First-principles data

crystal, symmetry, functional, result
KMnBr4, P-1, hybrid DFT (HSE06), computed E_g 1.3 eV
magnesium tantalum oxide Mg3Ta2O8, "Cmce, No. 64", r²SCAN + SOC, spin-orbit-induced spin splitting in the valence band 0.00 meV; valence-band spin-splitting coefficient α 0.00 eV Å; CB spin splitting 0.00 meV; conduction-band spin-splitting constant α 0.00 eV Å
zirconium aluminum germanide ZrAl2Ge2, "Cmcm, No. 63", DFT (r2SCAN), "abs. cross section per particle volume (small sphere in water, 400–700 nm) 7.7 μm²/μm³; abs. cross section per particle volume (small sphere in water, 700–1350 nm) 4.2 μm²/μm³"
barium strontium aluminum phosphide Ba2SrAl2P4, "C2/m, No. 12", r²SCAN+rVV10, nearest-neighbour bond length d(Al–P) 2.31 Å; nearest-neighbour bond length d(Sr–P) 3.00 Å; nearest-neighbour bond length d(Ba–P) 3.21 Å
strontium tantalum vanadium oxide Sr2TaVO6, "I4/m, No. 87", r²SCAN+U, effective mass of electrons 0.73 m₀
K2Zn4Mn2Si4O15, "Imm2, No. 44", r²SCAN+U, band-gap shift per unit pressure 8.7 meV/GPa; computed dE_g/d ln V -0.91 eV; computed rate of change of the minimum vertical gap with the natural logarithm of volume -0.88 eV; d ln M/d ln V 0.06; bulk modulus of elasticity 105 GPa
calcium iridium oxide CaIrO4, "P21, No. 4", DFT (r2SCAN), G 59.3 GPa; Young's modulus 152 GPa; Poisson coefficient 0.28; density 6.71 g/cm³; bulk modulus of elasticity 114 GPa; universal anisotropy factor A_U 2.0
intermetallic MnPt3Cu, "Cmcm, No. 63", DFT (r2SCAN), largest magnetic moment from the spin density integrated over an atomic sphere 3.93 μ_B
intermetallic Ca2PdGa3, "Cm, No. 8", DFT (r2SCAN), C46 10.6 GPa
iron vanadium selenide FeV2Se4, "Cm, No. 8", DFT (r2SCAN), C46 4.3 GPa
barium manganese arsenide BaMn3As3, "P63/m, No. 176", DFT (r2SCAN), mean net atomic charge of Ba from Bader analysis 1.39 e; mean net atomic charge of Mn from Bader analysis 0.63 e; mean net atomic charge of As from Bader analysis -1.09 e
stannite-type Cu2MnSnS4, -, DFT (r2SCAN), Mn-site μ_spin magnitude (incl. SOC) 4.15 μ_B